Computed values

According to optB88-vdW//rev-vdW-DF2, the reaction Rh(cyclo[CCHCHCHCH])(cod)* → Rh(cod)* + cyclo[CCHCHCHCH]* on Rh(211) (cod: 1,5-cyclooctadiene) (remark: the same calculation in rev-vdW-DF2 missed its lab check; no saddle, and the path may rise further) has a peak energy of the proposed reaction pathway with respect to the adsorbed reactant of 0.52 eV.